According to MACE-MPA-0 (machine-learned potential), FeTeSe (space group Pmn21) has a GH of 69.49 GPa, an E_Hill of 161.5 GPa, a Voigt-Reuss-Hill Poisson ratio ν_VRH of 0.162, a polycrystalline longitudinal sound velocity of 4.704 km/s, an isotropic aggregate VS of 2.988 km/s and a Debye temperature ΘD from the average sound velocity of 368.8 K.
As measured, AgBr (Fm-3m) has a shear modulus of 9 GPa (rocksalt), a Young's modulus of 24.7 GPa, a C11 of 56.1 GPa (NaCl type, single crystal, 300 K), a C12 of 33 GPa (rock-salt, single crystal, 300 K) and a C44 of 7.25 GPa (cubic, single crystal, 298 K). According to r²SCAN+D3(BJ)+SOC, rock-salt AgBr (space group Fm-3m) (started as P21/m) has a GH of 10.65 GPa, an E_Hill of 29.81 GPa, a C11 of 75.02 GPa, a C12 of 36.16 GPa, a C44 of 6.95 GPa and a total energy with respect to the NaCl-type structure of 0.03 meV/atom.